Task: estimate the r2SCAN+rVV10 on r2SCAN geometries result for cleavage through a sheet of Fe on Cu sites in the (111) plane of Cu in Fm-3m (4.52 Fe per nm² or 1 per 4 primitive cells of the plane, neutral cell, cut between atomic planes 2.06 Å apart) (remark: the same calculation in r2SCAN missed its lab check).
Answer: change in the relaxed work of separation per Fe atom (its segregation energy from the crystal to the new surface, negative if it embrittles) 0.10 eV and relative change in the relaxed work of separation (from the pure crystal's) 1.9 %